According to r2SCAN+D3(BJ), Xe (P6$_3$/mmc, No. 194) (remark: without LO-TO splitting) has a highest Γ-point phonon frequency of 41 cm^-1.
According to DFT-PBEsol, Ca$_3$Ag$_3$SbP$_2$ (P$\bar{6}$, No. 174) (remark: without LO-TO splitting) has a highest Γ-point phonon frequency of 246 cm^-1.